Computed values

Ge2OF5 in C2/m; LAK (remark: doubtful: it includes the strain energy of another functional's geometry); formation energy -2.46 eV/atom
ordered In0.8Ga0.2P in Imm2, uniaxial [001] strain of -3.6%; HSE06@PBE; calculated band gap 1.35 eV [observed: unstrained In0.8Ga0.2P (alloy, F-43m): band gap 1.54 eV (single crystal, 300 K, direct, absorption)]
WNb2C3 in P-3m1, under biaxial strain of +2% in the (0001) plane; PET-OMAD-S (machine-learned potential); volume 10.9 Å³/atom
PbSnCO in P3m1; rev-vdW-DF2; lowest optical phonon at the zone centre (negative if imaginary) 45.83 cm⁻¹
Ge2SbGaTe5 in P3m1; rev-vdW-DF2; lattice constant a 4.195 Å; lattice constant c 16.77 Å; density 6.335 g/cm³; mean distance to the nearest neighbour 2.928 Å
CdHgBr4 in P-4m2, +1.5% biaxial strain in the (001) plane; GW (G₀W₀@PBE); calculated smallest direct gap 3.103 eV
Nb6CoCu in Pm-3; MACE-MPA-0 (machine-learned potential); lowest optical phonon at the zone centre (negative if imaginary) 120.8 cm⁻¹
Rb3Ge3Br2ClI6 in Cm, -0.75% biaxial strain in the (001) plane; PBEsol; volume 36.6 Å³/atom
Mg2Zn3S4Se in R3m, uniaxial [11-20] strain of +4.5%; PBE; hole mass (harmonic mean over directions) 0.629 m_e; energy relative to the unstrained cell 8.651 meV/atom; uniaxial stress, positive in tension 2.800 GPa
ordered PtGe0.25Si0.75 in Pm, uniaxial [010] strain of -1%; WC; calculated band gap 0.00 eV
CdZnGe2O6 in R3; MACE-MPA-0 (machine-learned potential); shear modulus (Hill average) 42.87 GPa; Young's modulus (Hill average) 112.1 GPa; elastic constant C11 277.8 GPa; elastic constant C12 116.2 GPa; elastic constant C13 28.91 GPa; elastic constant C33 106.3 GPa
Be4PdZn in F-43m; PW91; volume 9.9 Å³/atom